DFT results

* amorphous In-Ga-O with In:Ga = 2:1, Ga atom (with a share of the trapped electrons; neighbours O at 1.84, 1.90 and 1.96 Å; nearest metal In at 2.68 Å; 4.01 Å from the defect) at interstitial H (charge -1; as a hydroxyl; nearest metals In at 2.5 Å, Ga at 2.5 Å, In at 2.6 Å, In at 2.6 Å and In at 2.9 Å): HSE06 on r2SCAN geometries (remark: such values missed their lab check; a learned potential made the glass; it may ionize in a larger cell; metals trap two of the electrons, and in HSE06 such forms are almost never as stable as charge +1; includes a lasting rearrangement of the glass; the sign means little, as η is near 1) C_Q(⁷¹Ga) -16.7 MHz, asymmetry parameter of the nuclear quadrupole interaction 0.85
* Σ55 (756)[11-2] symmetric tilt grain boundary in fcc Ir: RPBE (remark: not checked against measurements) work of separation (W_sep) 3.22 J/m²
* near-interface trivalent carbon defect (C in place of a top-layer Si, bound to three C) in model 4 of the polar-face SiO₂/4H-SiC stack, 0.9 Å into the 4H-SiC from interface 1, the Si face, (0001), of 4H-SiC against SiO2, total charge 0, reaction: C• + H2S → C-SH + H: RPBE (remark: one path at one site in one model; the released atom ends up bonded, not free; not checked against measurements) forward activation energy 1.12 eV, activation energy for the reverse reaction, Ea,r 2.21 eV, energy change of the reaction (products minus reactants) -1.09 eV
* gaseous GeClBr2⁺, singlet, cation of: dibromochlorogermyl radical: ωB97X-D3(BJ) zero-point energy 0.101 eV
* amorphous Si₃N₄ slab terminated by NH₂ (4.3 nm⁻²) and NH (4.3 nm⁻²), surface Si atom (bonded to 3 N, and to F of the adsorbate; 1.9 Å below the adsorbate-free surface's top heavy atom) beside reacted XeF2 (split into Xe (with no bond to the surface) and 2 × F (on Si)), coverage 0.86 per nm²: r2SCAN ΔSCF on r2SCAN+rVV10 geometries (remark: its lab check passed, but had no case like this; one small patch, and a learned potential made the glass; the surface is metastable, as it has a lower form; other products may be lower) Si 2p3/2 core ionization energy (relative to the vacuum level of the surface with no adsorbate, calibrated using one experimental peak) 106.32 eV, Si 2p3/2 binding energy shift relative to the substrate peak 1.09 eV, Si 2p3/2 core-level shift excluding final-state screening, relative to the same line of the substrate 0.82 eV, Si 2p3/2 core-level shift from the substrate line (final-state part only) 0.27 eV
* amorphous In-Ga-Zn oxide (In:Ga:Zn = 2:1:1), In atom (bonded to 6 O; 3.87 Å from the defect) (the higher in coupling of 2 such) at an O vacancy holding two H (charge 0; as two H on metals; the missing O was bonded to 2 In and 2 Zn; nearest metals Zn at 2.0 Å, In at 2.1 Å, In at 2.2 Å, Zn at 2.5 Å and Zn at 3.4 Å): HSE06 on r2SCAN geometries (remark: such values missed their lab check, which had only other elements; a learned potential made the glass) ¹¹⁵In NMR quadrupolar coupling parameter C_Q 249 MHz
* polar orthorhombic ZrO₂ (space group Pca2_1) with 12.5% of the cations replaced by Y and 6.25% by Mo, stress-free, one quasi-random Zr26Y4Mo2O64 cell, uniform polarization reversal through the tetragonal structure: r2SCAN (remark: not checked against measurements) end-point energy difference of the switching path (final minus initial) at fixed dopant arrangement -2.8 meV per formula unit, half of the polarisation reversal 2P_s along the c-axis 41.7 μC/cm²
* clean Cu(111) surface, surface Cu atom (bonded to 9 Cu, and to N of the adsorbate; 0.1 Å above the adsorbate-free surface's top heavy atom; one of 3 alike) beside intact adsorbed NH, coverage 1.14 per nm²: PBEsol ΔSCF on r2SCAN+rVV10 geometries Cu 2p3/2 core-level binding energy (CLBE, Fermi-level reference, aligned to one measured peak) 932.60 eV, Cu 2p3/2 binding energy shift relative to the substrate peak -0.22 eV
* bare wurtzite ZnO(10-10), ordered monolayer of the phosphonic acid C4H11O3P (R-PO(OH)2 → RPO3H* + H*, R = butyl, H* on a surface anion), 3.98 molecules per nm², 2 per cell: rev-vdW-DF2 (remark: not checked against measurements; a proton has passed between the heads, so the equation gives their average form) SAM formation energy per molecule vs the unfunctionalized surface and gas-phase precursor (negative if exothermic) -3.15 eV, SAM formation energy per area vs the unfunctionalized surface and gas-phase precursor (favorable when negative) -12.5 eV/nm²
* the reaction COH* → OH* + C* on Si-terminated Mo3Si(110): rev-vdW-DF2 length of the breaking C-O bond in the transition state 1.87 Å, magnitude of the imaginary vibrational wavenumber at the saddle point, slab kept rigid 352 cm-1, net QTAIM charge on the adsorbate in the transition state -1.74 e, change in forward activation energy on including zero-point energy -0.04 eV
* transition state in the aqueous cleavage of the Si-F bond of SiH(SiH3)2-F (a cluster model of silicon after a halogen's etch) by water (helped by HF), 3 further explicit waters, etchant at 1 mol/L, direct path with no adduct; at this point: Si-O forms, Si-F breaks and 5 H transfers: ωB97M-V/SMD//B3LYP-D4 Wiberg index of the scissile Si–F bond to the leaving group 0.30, charge of the central Si in Knizia's intrinsic atomic orbital scheme 0.68 e, IAO partial charge of the leaving fluorine atom -0.62 e, WBI of the forming Si–O bond 0.47
* amorphous HfO₂ on an amorphous Al₂O₃ substrate, O atom (bonded to 3 Hf at 2.05 to 2.19 Å; 5.0 Å from the defect's centre; 4.3 Å into the amorphous HfO2 from the interface) at an O vacancy (charge +2; 1.7 Å into the amorphous HfO2 from the interface) in a stack: r2SCAN ΔSCF on HSE06 geometries (remark: atoms' shifts narrowly missed their lab check; one small model of the interface; includes a wider rearrangement of the stack) ΔBE(O 1s) vs. the interior mean of defect-free amorphous HfO₂ 0.78 eV